Computed values

## LaNiCuSi2 [No. 129]
GGA-PBEsol results
elastic constant C33: 201.8 GPa
elastic constant C44: 95.30 GPa
νH: 0.256
polycrystalline P-wave velocity: 5.911 km s⁻¹
polycrystalline transverse sound velocity: 3.384 km s⁻¹
θD from elastic constants: 443.3 K

## potarite (PdHg) [No. 123]
GGA-PBEsol results
elastic constant C33: 175.5 GPa
elastic constant C44: 56.37 GPa
νH: 0.376
polycrystalline P-wave velocity: 3.638 km s⁻¹
polycrystalline transverse sound velocity: 1.619 km s⁻¹
θD from elastic constants: 211.2 K

## WPt12Cu3 [P4/mmm]
HSE06 results
elastic constant C33: 328.5 GPa
elastic constant C44: 99.45 GPa
νH: 0.355

## ZrNbAlC [No. 187]
GGA-PBEsol results
elastic constant C33: 263.1 GPa
elastic constant C44: 117.0 GPa
νH: 0.233
polycrystalline P-wave velocity: 7.066 km s⁻¹
polycrystalline transverse sound velocity: 4.171 km s⁻¹
θD from elastic constants: 551.9 K

## V3Cr4 [No. 160]
GGA-PBEsol results
elastic constant C33: 324.9 GPa
elastic constant C44: 126.4 GPa
νH: 0.341
polycrystalline P-wave velocity: 7.062 km s⁻¹
polycrystalline transverse sound velocity: 3.472 km s⁻¹
θD from elastic constants: 509.9 K

## Cs5HF4 [No. 87]
GGA-PBEsol results
elastic constant C33: 42.25 GPa
elastic constant C44: 7.24 GPa
νH: 0.296
polycrystalline P-wave velocity: 2.755 km s⁻¹
polycrystalline transverse sound velocity: 1.484 km s⁻¹
θD from elastic constants: 164.3 K

## CaLa2Zn3 [No. 123]
r²SCAN results
elastic constant C33: 68.02 GPa
elastic constant C44: 30.16 GPa
νH: 0.258
polycrystalline P-wave velocity: 3.716 km s⁻¹
polycrystalline transverse sound velocity: 2.122 km s⁻¹
θD from elastic constants: 237.3 K

## Zr2TaSi2 [P4/mbm]
r²SCAN results
elastic constant C33: 242.8 GPa
elastic constant C44: 133.9 GPa
νH: 0.216
polycrystalline P-wave velocity: 6.355 km s⁻¹
polycrystalline transverse sound velocity: 3.825 km s⁻¹
θD from elastic constants: 484.0 K

## PtPd2Te3Se3 [No. 146]
rVV10 results
elastic constant C33: 66.74 GPa
elastic constant C44: 20.31 GPa
νH: 0.319

## V4AuSiC2 [P-6m2]
GGA-PBEsol results
elastic constant C33: 352.9 GPa
elastic constant C44: 105.8 GPa
νH: 0.295
polycrystalline P-wave velocity: 6.596 km s⁻¹
polycrystalline transverse sound velocity: 3.555 km s⁻¹
θD from elastic constants: 521.9 K

## MgLa3Al2 [No. 123]
GGA-PBEsol results
elastic constant C33: 53.67 GPa
elastic constant C44: 40.39 GPa
νH: 0.283
polycrystalline P-wave velocity: 3.898 km s⁻¹
polycrystalline transverse sound velocity: 2.146 km s⁻¹
θD from elastic constants: 235.9 K

## Mg6La2Ge3 [No. 189]
GGA-PBEsol results
elastic constant C33: 108.8 GPa
elastic constant C44: 43.93 GPa
νH: 0.209
polycrystalline P-wave velocity: 5.074 km s⁻¹
polycrystalline transverse sound velocity: 3.076 km s⁻¹
θD from elastic constants: 356.3 K

## LiBC [No. 187]
r²SCAN results
elastic constant C33: 214.7 GPa
elastic constant C44: 40.13 GPa
νH: 0.186

## SrPd4In6 [No. 121]
GGA-PBEsol results
elastic constant C33: 148.1 GPa
elastic constant C44: 30.08 GPa
νH: 0.339
polycrystalline P-wave velocity: 3.948 km s⁻¹
polycrystalline transverse sound velocity: 1.950 km s⁻¹
θD from elastic constants: 232.6 K

## Ti4PtZn [P4/mmm]
GGA-PBEsol results
elastic constant C33: 163.1 GPa
elastic constant C44: 103.4 GPa
νH: 0.306
polycrystalline P-wave velocity: 5.353 km s⁻¹
polycrystalline transverse sound velocity: 2.833 km s⁻¹
θD from elastic constants: 377.2 K

## MgFe6P4 [P-6m2]
HSE06 results
elastic constant C33: 405.1 GPa
elastic constant C44: 161.5 GPa
νH: 0.231

## Zr6PdSe2 [No. 189]
GGA-PBEsol results
elastic constant C33: 193.4 GPa
elastic constant C44: 66.33 GPa
νH: 0.301
polycrystalline P-wave velocity: 5.252 km s⁻¹
polycrystalline transverse sound velocity: 2.801 km s⁻¹
θD from elastic constants: 346.2 K

## TlHgInCl6 [No. 149]
r²SCAN results
elastic constant C33: 17.47 GPa
elastic constant C44: 7.72 GPa
νH: 0.372
polycrystalline P-wave velocity: 2.491 km s⁻¹
polycrystalline transverse sound velocity: 1.124 km s⁻¹
θD from elastic constants: 120.4 K

## Mn2Fe2Co [R3m]
r²SCAN results
elastic constant C33: 631.6 GPa
elastic constant C44: 141.6 GPa
νH: 0.282
polycrystalline P-wave velocity: 7.506 km s⁻¹
polycrystalline transverse sound velocity: 4.135 km s⁻¹
θD from elastic constants: 634.2 K

## Nb6InS8 [No. 143]
HSE06 results
elastic constant C33: 253.7 GPa
elastic constant C44: 75.10 GPa
νH: 0.229

## MgZrNi2Bi2 [No. 122]
GGA-PBEsol results
elastic constant C33: 180.9 GPa
elastic constant C44: 52.65 GPa
νH: 0.264
polycrystalline P-wave velocity: 4.348 km s⁻¹
polycrystalline transverse sound velocity: 2.463 km s⁻¹
θD from elastic constants: 301.9 K

## Sr2MgNiIn6 [No. 164]
GGA-PBEsol results
elastic constant C33: 64.45 GPa
elastic constant C44: 20.58 GPa
νH: 0.293
polycrystalline P-wave velocity: 3.493 km s⁻¹
polycrystalline transverse sound velocity: 1.890 km s⁻¹
θD from elastic constants: 213.0 K

## Ta8W [No. 139]
GGA-PBEsol results
elastic constant C33: 323.6 GPa
elastic constant C44: 79.85 GPa
νH: 0.338
polycrystalline P-wave velocity: 4.326 km s⁻¹
polycrystalline transverse sound velocity: 2.138 km s⁻¹
θD from elastic constants: 275.7 K

## Cu8In [No. 139]
GGA-PBEsol results
elastic constant C33: 185.5 GPa
elastic constant C44: 76.72 GPa
νH: 0.355
polycrystalline P-wave velocity: 4.791 km s⁻¹
polycrystalline transverse sound velocity: 2.273 km s⁻¹
θD from elastic constants: 329.4 K